Computed values

Mg2BrI3 (space group Pm, #6) was studied in HSE06+D3, where its distance from magnesium to the closest atom in its first coordination shell equals 2.705 Å and its d_max from Mg to its first coordination shell equals 2.911 Å.
Within r2SCAN, Sn2Pb3MgSe6 (space group P3m1, #156) (+5.4% shear strain between [11-20] and [1-100]) is found to have a distance from magnesium to the closest atom in its first coordination shell of 2.728 Å.
Mg5CaSe6 (space group C2/m, #12) was studied in r2SCAN, where its distance from magnesium to the closest atom in its first coordination shell equals 2.671 Å and its d_max from Mg to its first coordination shell equals 2.799 Å.
TiHfMg2N4 (space group P2/m, #10) was studied in HSE06, where its distance from magnesium to the closest atom in its first coordination shell equals 2.206 Å and its d_max from Mg to its first coordination shell equals 2.264 Å.